First-principles data

Task: estimate the PBEsol result for a silicon-on-tin substitution (Si_Sn) in rhombohedral SnGe11 (R3, No. 146) (1 in 4).
Answer: substitution energy E_sub -0.11 eV

Q: What does HISS give for a (110) slab of cubic Y2ZnAl (Fm-3m, No. 225) (10.0 Å film)?
A: The DOS near E_F (about ±0.2 eV) is 0.665 states/eV per atom.

Task: estimate the PBEsol result for a gold-on-cobalt substitution (Au_Co) in rhombohedral TaCoNiSi3 (R3m, No. 160) (1 in 4) (remark: doubtful: the average over energy may be far from the value at the Fermi level itself, and can even change the other way).
Answer: DOS near E_F (about ±0.4 eV) 0.356 states/eV per atom

Q: What does PBEsol give for a gallium-on-germanium substitution (Ga_Ge) in orthorhombic ordered PtGe0.5Si0.5 (Pmma, No. 51) (25% Ga)?
A: The DOS near E_F (about ±0.4 eV) is 0.150 states/eV per atom.

Q: What does WC give for a hydrogen-on-oxygen substitution (H_O) in spinel nickel germanate (1 in 16) (remark: doubtful: it includes the strain energy of another functional's geometry)?
A: The substitution energy E_sub is 2.84 eV.

Q: What does PBEsol give for triclinic HgAl2Te2Se2 (P1, No. 1)?
A: The θ_D from elastic constants is 195.5 K.

Q: What does PBEsol give for a neutral tantalum antisite on the vanadium site (Ta_V) in cubic TaVFe4 (F-43m, No. 216) (24-atom cell, from the pure elements) (remark: doubtful)?
A: The E_f is -0.43 eV.

Task: estimate the r2SCAN result for orthorhombic LuScZrO5 (Cmc2_1, No. 36).
Answer: lattice parameter a 4.019 Å, cell parameter along the b axis 10.69 Å and c 10.58 Å

Task: estimate the PET-OMat-S (machine-learned potential) result for a titanium-on-tungsten substitution (Ti_W) in cubic NbWMn4 (F-43m, No. 216) (1 in 4).
Answer: substitution energy E_sub -0.57 eV

Task: estimate the r2SCAN result for the (001) surface of NbIr (P21/m) (19.5 Å film).
Answer: DOS near E_F (about ±0.2 eV) 0.676 states/eV per atom

Q: What does rVV10 give for a 2D sheet of rhombohedral SbAt3 (R-3, No. 148) (3 layers)?
A: The calculated band-gap energy is 1.42 eV.

Task: estimate the r2SCAN result for a neutral missing boron atom (v_B) in rhombohedral PtPdAgB (R3m, No. 160) (28-atom cell).
Answer: DOS near E_F (about ±0.4 eV) 0.288 states/eV per atom

Q: What does LDA give for orthorhombic Tl2HgSe2 (Pbam, No. 55)?
A: The V/N is 27.0 Å³ per atom.

Task: estimate the HISS+SOC result for a (10-10)-oriented film of MgScCu2 (about 11 Å thick (on the ordered crystal's own axes), with Ag for the outermost Cu).
Answer: work function φ 3.86 eV

Q: What does SevenNet-l3i5+D3(BJ) (machine-learned potential) give for orthorhombic ordered In0.75Al0.125Ga0.125Sb (Amm2, No. 38)?
A: The formation energy from the elements is -0.05 eV atom⁻¹.

Task: estimate the r2SCAN result for Ti4Si3Ge (P2/m).
Answer: DOS near E_F (about ±0.4 eV) 0.533 states/eV per atom

Q: What does PBEsol give for a (100) slab of tetragonal lead iron tantalate (I4/m, No. 87) (5.6 Å film) (remark: not the ground state)?
A: The magnetization M is 0.50 μB per atom.

Q: What does HSE06 give for a (111) slab of antifluorite dimagnesium carbide (9.4 Å film)?
A: The mean nearest-neighbour distance is 2.342 Å, the geometric slab thickness excluding atomic radii is 7.826 Å and the minimum interatomic distance is 2.340 Å.

Task: estimate the HSEsol result for a tantalum-on-niobium substitution (Ta_Nb) in hexagonal YNbN2 (P6_3/mmc, No. 194) (1 in 8) (remark: doubtful: the average over energy may be far from the value at the Fermi level itself, and can even change the other way).
Answer: DOS near E_F (about ±0.4 eV) 0.011 states/eV per atom

Q: What does r2SCAN give for a (0001) slab of rhombohedral W3Te4 (R-3, No. 148) (7.8 Å film)?
A: The ionization potential (IP) is 4.59 eV.

Task: estimate the PET-OMAD-S (machine-learned potential) result for MgN6 (Fddd) (remark: doubtful: it relaxed to a cell whose proportions differ from the given one's by over 8%).
Answer: V/N 17.8 Å³ per atom

Q: What does HSE06 give for a sodium-on-calcium substitution (Na_Ca) (6-fold site) in monoclinic Ca2LaRuO6 (Pc, No. 7) (1 in 8) (remark: not the ground state)?
A: The calculated energy gap between occupied and unoccupied states is 1.020 eV, the net spin magnetization integrated over the cell is 11 Bohr magnetons and the largest local spin magnetic moment μ_spin is 1.863 Bohr magnetons.

Task: estimate the PBE0 result for a bismuth-on-tellurium substitution (Bi_Te) in orthorhombic Cs2Mn3Te4 (Ibam, No. 72) (1 in 16) (remark: not the ground state; doubtful).
Answer: calculated largest energy gap near the Fermi level 1.560 eV

Task: estimate the HSE06 result for a (100) slab of monoclinic Fe5Rh (C2/m, No. 12) (4.3 Å film) (remark: doubtful: it includes the strain energy of another functional's geometry).
Answer: E_surf 2.08 J m⁻²

Q: What does r2SCAN+rVV10 give for a bromine-on-sulfur substitution (Br_S) in tetragonal Ni5GeS2 (I4/mmm, No. 139) (1 in 8) (remark: doubtful: the cells may be in different spin or electronic states, so their differences needn't come from the stated change)?
A: The relative change in volume per atom is 2.731 %.

Task: estimate the HSE06 result for the (100) surface of RaAg2SiSe4 (I222) (10.3 Å film) (remark: doubtful: the cells may differ in a second way, such as a distortion that only some of them made, so their differences needn't come from the stated change).
Answer: calculated smallest valence-to-conduction band gap at the same k-point 1.618 eV

Task: estimate the HSE06 result for Sr2Au2PAs (P-6m2) (remark: doubtful: it includes the strain energy of another functional's geometry).
Answer: formation energy from the elements -0.98 eV atom⁻¹

Task: estimate the r2SCAN result for a (010) slab of monoclinic Ca3Pt4Ga2 (C2/m, No. 12) (8.5 Å film).
Answer: mean nearest-neighbour distance 2.636 Å, geometric slab thickness excluding atomic radii 6.495 Å and minimum interatomic distance 2.449 Å

Task: estimate the PBEsol result for Zn substituting for Fe (next to 2 Fe and 10 Mn) in Mn13Fe3 (Amm2) (1 in 6) (remark: doubtful: two programs disagree under PBEsol).
Answer: DOS near E_F (about ±0.4 eV) 1.175 states/eV per atom, spin polarisation in the vicinity of the Fermi level -3.59 %, net spin magnetization integrated over the cell 2.861 Bohr magnetons and largest local spin magnetic moment μ_spin 1.593 Bohr magnetons

Task: estimate the r2SCAN result for a neutral C vacancy in Ta4C2SiGe (P-6m2) (32-atom cell).
Answer: DOS near E_F (about ±0.4 eV) 0.384 states/eV per atom

Task: estimate the rSCAN result for a neutral Si vacancy (next to 4 Si) in SnSi3 (P-4m2) (32-atom cell, Si-rich) (remark: doubtful: it includes the strain energy of another functional's geometry).
Answer: E_f 3.73 eV

Task: estimate the PBEsol result for triclinic ordered Pb2SnMgTe3.5S0.5 (P1, No. 1).
Answer: calculated band-gap energy 0.43 eV